Calculated properties

| crystal | system | method | remark | result |
|---|---|---|---|---|
| gas-phase reaction SeHI → Se + HI | - | r²SCAN-D4//PBE0-D3(BJ) | not checked against measurements; the program warned about an electronic state; the products need a change of spin | activation enthalpy at 298 K (one step) 218.9 kJ/mol |
| gas-phase reaction GeMe3(iPr) → GeHMe3 + propene | - | CCSD(T)//PBE0-D3(BJ) | not checked against measurements | activation enthalpy at 298 K (one step) 399.9 kJ/mol |
| gas-phase protolysis WH2Cp2 + HCOOH → WH(HCOO)Cp2 + H2 | - | r²SCAN-D4//ωB97X-D3(BJ) | the same calculation in ωB97M-V missed its lab check on activation energies | activation enthalpy at 298 K (from separated reactants, singlet path) 135.2 kJ/mol |
| the gas-phase reaction GaH2(OEt) → GaH2(OH) + C2H4 | - | PBE0-D3(BJ) | not checked against measurements | activation enthalpy at 298 K (one step) 256.4 kJ/mol; activation entropy at 298 K and 1 bar (one step) 0 J/(mol K) |
| gas-phase reaction SiBr2I2 → SiBr2 + I2 | - | PBE0-D3(BJ) | the same calculation in ωB97M-V missed its lab check on main-group barriers | activation enthalpy at 298 K (one step) 289.3 kJ/mol; activation entropy at 298 K and 1 bar (one step) 10 J/(mol K) |
| gas-phase abstraction Ir(MeCp)(chd) + OH → Ir(cyclo[C(CH2)CHCHCHCH])(chd) + H2O | chd: 1,3-cyclohexadiene | r²SCAN-D4//ωB97X-D3(BJ) | the same calculation in ωB97M-V missed its lab check on activation energies | activation enthalpy at 298 K (from separated reactants, doublet path) -38.1 kJ/mol |
| the gas-phase reaction Si(CH3)3(N(CH3)2) + Si(OH)(OSiH3)3 → Si(OH)(CH3)3 + Si(OSiH3)3(N(CH3)2) | second reactant: a molecular model of a lone silanol; surface modeled: silica | PW6B95-D3(BJ)//ωB97X-D3(BJ) | not checked against measurements; part of the path wasn't followed, so the barrier may be higher | activation enthalpy at 298 K (from separated reactants, singlet path) 59.3 kJ/mol |
| gas-phase abstraction from TiF4 by atomic hydrogen to form TiF3 and HF | - | r²SCAN-D4//ωB97X-D3(BJ) | the same calculation in ωB97M-V missed its lab check on activation energies | activation enthalpy at 298 K (from separated reactants, doublet path) 59.9 kJ/mol |